Calculated properties

When cadmium at a substitutional site in molybdenum (Mo) [Im-3m] is calculated with LAK + defect scattering theory, the residual resistivity per atomic percent in the dilute limit is 6.25 μΩ cm per at.%.